With r2SCAN, we obtain for AgSe4Ti2 in P2/m an elastic stiffness constant C46 of 1.8 GPa.
With r2SCAN+rVV10, we obtain for Cs4GeS6Sn in Cm an elastic stiffness constant C11 of 29.5 GPa, an elastic stiffness constant C12 of 5.6 GPa, an elastic stiffness constant C13 of 13.9 GPa, an elastic stiffness constant C22 of 38.4 GPa, an elastic stiffness constant C23 of 7.8 GPa and an elastic stiffness constant C33 of 39.6 GPa.
Calculations on C20H20N6O8Zn in P-1 with r2SCAN+rVV10 yield an elastic stiffness constant C44 of 6.4 GPa, an elastic stiffness constant C55 of 24.5 GPa, an elastic stiffness constant C66 of 6.1 GPa, an elastic stiffness constant C14 of -5.6 GPa, an elastic stiffness constant C15 of 1.9 GPa and an elastic stiffness constant C16 of 2.1 GPa.
With r2SCAN, we obtain for HfN6Ti4 in Cmcm an elastic stiffness constant C11 of 616 GPa, an elastic stiffness constant C12 of 144 GPa, an elastic stiffness constant C13 of 151 GPa, an elastic stiffness constant C22 of 505 GPa, an elastic stiffness constant C23 of 158 GPa and an elastic stiffness constant C33 of 405 GPa.
With r2SCAN, we obtain for ordered Sc0.125Al0.875N in Cm an elastic stiffness constant C11 of 311 GPa, an elastic stiffness constant C12 of 122 GPa, an elastic stiffness constant C13 of 121 GPa, an elastic stiffness constant C22 of 358 GPa, an elastic stiffness constant C23 of 139 GPa and an elastic stiffness constant C33 of 363 GPa.
Calculations on As2OS2 in P1 with r2SCAN+rVV10 yield an elastic stiffness constant C44 of 13.1 GPa, an elastic stiffness constant C55 of 24.0 GPa, an elastic stiffness constant C66 of 6.4 GPa, an elastic stiffness constant C14 of 2.7 GPa, an elastic stiffness constant C15 of -2.5 GPa and an elastic stiffness constant C16 of -0.3 GPa.
With r2SCAN, we obtain for DyFMoO4 in P21/c an elastic stiffness constant C44 of 37.3 GPa, an elastic stiffness constant C55 of 43.1 GPa, an elastic stiffness constant C66 of 40.2 GPa, an elastic stiffness constant C15 of -2.8 GPa, an elastic stiffness constant C25 of 4.1 GPa and an elastic stiffness constant C35 of -12.5 GPa.
Calculations on Co3Ir3Nb2 in Pm with r2SCAN yield an elastic stiffness constant C44 of 119 GPa, an elastic stiffness constant C55 of 126 GPa, an elastic stiffness constant C66 of 110 GPa, an elastic stiffness constant C15 of 3.4 GPa, an elastic stiffness constant C25 of 15.4 GPa and an elastic stiffness constant C35 of -15.1 GPa.